compound; symmetry; system; theory; result; measured
KOsO3; Pm-3m; -; a test of r²SCAN+rVV10's magnetic order (no splitting calculated); average altermagnetic spin splitting (HSE06) 0.000 eV; -
CuFeO₅P; C2/c; -; r²SCAN+U; mass per unit volume 4.43 g cm⁻³; -
CrTl₃O₄; Imm2; -; r²SCAN+U; "maximum local magnetic moment 0.79 μ_B; μ0M 0.08 T; absolute spin polarisation at the Fermi level 100 %; energy advantage of parallel spin alignment over the best alternative arrangement 1 meV per magnetic atom"; -
AlLuF₆; Fm3̄m; -; PBE0; heat of formation -4.00 eV atom⁻¹; -
ZnK₂O₂; I4/mmm; -; DFT (PBE); "mass per unit volume 2.77 g cm⁻³; crystal binding energy relative to isolated atoms 3.14 eV atom⁻¹"; ZnK2O2 (Ibam): density 3.45 g/cm³ (single crystal, X-ray density)
CrW₄Si₂B; I4/mcm; -; DFT (r2SCAN); "maximum local magnetic moment 1.30 μ_B; μ0M 0.00 T; absolute spin polarisation at the Fermi level 0.0 %; energy advantage of parallel spin alignment over the best alternative arrangement -25 meV per magnetic atom"; -
BaKSb; P6̄2m; -; r²SCAN+rVV10; magnetic moment 0.00 μB/atom; -
CsAuF2; I4/mcm; -; hybrid DFT (HSE06); magnetic moment 0.00 μB/atom; -
iron thiogermanate (Fe₂GeS₄); I4̄2m; -; DFT (r2SCAN); energy relative to competing phases 161 meV atom⁻¹; -
AgI; Fm-3m; -; r²SCAN+rVV10; "mass per unit volume 6.97 g cm⁻³; energy relative to competing phases 13 meV atom⁻¹; crystal binding energy relative to isolated atoms 2.57 eV atom⁻¹"; "AgI (cubic): density 5.683 g/cm³ (303 K); AgI (phase not stated): cohesive energy 108.3 kcal/mol, or 2.348 eV per atom (experimental atomization energy per formula unit)"
CoNiKF₆; P2/m; -; r²SCAN+U; magnetic moment 0.00 μB/atom; -
AgGdF₄; I4₁/amd; -; DFT (r2SCAN); heat of formation -3.29 eV atom⁻¹; -
S₂O₃Cl₄; P1̄; -; hybrid DFT (HSE06); calculated minimum direct band gap 3.93 eV; -
Bi₃Cd₄Li; R3̄m; -; DFT (r2SCAN); "mass per unit volume 7.71 g cm⁻³; energy relative to competing phases 43 meV atom⁻¹; crystal binding energy relative to isolated atoms 1.67 eV atom⁻¹; density of states at the Fermi energy 0.14 per eV per atom"; -
NbRuAs; P-62m; -; DFT (PBEsol); "mass per unit volume 9.86 g cm⁻³; density of states at the Fermi energy 1.39 per eV per atom"; -
Cr₃F₈; C2/m; -; r²SCAN+U; magnetic moment 0.00 μB/atom; -
barium hexafluorohafnate (BaHfF₆); R3̄; -; hybrid DFT (HSE06); heat of formation -4.02 eV atom⁻¹; -
NiO; Fm-3m; -; hybrid DFT (HSE06); HSE06 band gap 4.54 eV; band gap 4.0 eV (rock-salt, approximate, gap for the d states)
AlSbTe; Cmc2₁; -; r²SCANh; "calculated minimum direct band gap 2.38 eV; mass per unit volume 4.32 g cm⁻³; energy relative to competing phases 9 meV atom⁻¹"; -
Na2FeIO6; R3; -; DFT (r2SCAN); "maximum local magnetic moment 3.89 μ_B; μ0M 0.00 T; energy advantage of parallel spin alignment over the best alternative arrangement -9 meV per magnetic atom"; -
AuCu₂CsTe₂; C2/m; -; r²SCAN+rVV10; "mass per unit volume 7.41 g cm⁻³; crystal binding energy relative to isolated atoms 3.38 eV atom⁻¹"; -
sodium azanide (NaNH₂); I4̄; -; DFT (r2SCAN); B0 12 GPa; -
YFeGe2; Cmcm; -; DFT (r2SCAN); heat of formation -0.48 eV atom⁻¹; -
iron monouranate (FeUO₄); I4₁/amd; -; r²SCAN+U; B0 196 GPa; -
SrCo5Si3; Cmcm; no spin; DFT (r2SCAN); calculated band gap 0.00 eV; -
FeLi₄H₆; Im3̄m; -; DFT (r2SCAN); "mass per unit volume 1.58 g cm⁻³; energy relative to competing phases 11 meV atom⁻¹; crystal binding energy relative to isolated atoms 2.66 eV atom⁻¹"; -
AgReO4; I41/a; -; DFT (r2SCAN); heat of formation -1.41 eV atom⁻¹; formation enthalpy -176 kcal/mol (298 K)
Fe₂LaSi₂; I4/mmm; -; DFT (r2SCAN); "mass per unit volume 5.94 g cm⁻³; energy relative to competing phases 26 meV atom⁻¹; crystal binding energy relative to isolated atoms 5.00 eV atom⁻¹; density of states at the Fermi energy 0.53 per eV per atom"; -
Li2Pb2CuB4O10; C2/c; -; DFT (r2SCAN); "max. AM spin splitting 0.18 eV; average altermagnetic (AM) splitting of opposite-spin bands 0.014 eV; energy of the lowest non-altermagnetic order relative to the lowest altermagnetic order 0.0 meV per magnetic atom"; -
CsLuZnO3; Cmcm; -; r²SCAN+rVV10; magnetic moment 0.00 μB/atom; -
pyrite-type nickel diselenide; -; -; DFT (r2SCAN); "μ0M 0.00 T; energy advantage of parallel spin alignment over the best alternative arrangement -122.4 meV per magnetic atom"; -
Ba₂Ra₂SbI₅; Immm; -; r²SCAN+rVV10; magnetic moment 0.00 μB/atom; -